First-principles data

We ran r2SCAN+U on WLuBa2O6 (space group R-3m) and found that its avg. Bader charge (Ba) is 1.58 e, its avg. Bader charge (Lu) is 2.17 e, its avg. Bader charge (W) is 2.86 e and its avg. Bader charge (O) is -1.37 e.
When BiMg7 (space group P-6m2) is calculated with r2SCAN meta-GGA, the avg. Bader charge (Bi) is -2.60 e.
We ran r2SCAN meta-GGA on Fe2Rh (space group Cmcm) and found that its avg. Bader charge (Fe) is 0.36 e and its avg. Bader charge (Rh) is -0.72 e.
When BiTl5S4 (space group C2/m) is calculated with r2SCAN+rVV10, the avg. Bader charge (Tl) is 0.51 e, the avg. Bader charge (Bi) is 1.36 e and the avg. Bader charge (S) is -0.98 e.